DFT results

formula	space group	theory	remark	formation enthalpy [eV per atom]
CdIrF6	R-3, No. 148	DFT-PBEsol	-	-1.71
NaGaH	R-3m, No. 166	hybrid DFT (HSE06)	doubtful: it includes the strain energy of another functional's geometry	-0.17
V2Ni2GeSi	P4mm	hybrid DFT (HSE06)	doubtful: it includes the strain energy of another functional's geometry	-0.42
Cd2SSe	P-4m2, No. 115	PET-MAD-S 1.6 (machine-learned potential)	-	-0.79
ScAgZnAl	F-43m, No. 216	hybrid DFT (HSE06)	-	-0.33
SnSiC3	R-3m, No. 166	r²SCAN-L	doubtful: it includes the strain energy of another functional's geometry	0.77
KTlSeS	Ima2, No. 46	r²SCAN+D3(BJ)	-	-0.85
SnCu	R-3m, No. 166	DFT (LDA)	-	0.20
BaCd2Pb3S6	C2/m, No. 12	MS0	doubtful: it includes the strain energy of another functional's geometry	-0.78
MgBe2Te3	Cc	DFT (r2SCAN)	-	-0.62
GaAl3As3Bi	R3m, No. 160	DFT-PBEsol	-	-0.23
Sr2IBr3	P-4m2, No. 115	MACE-MPA-0 (machine-learned potential)	-	-2.16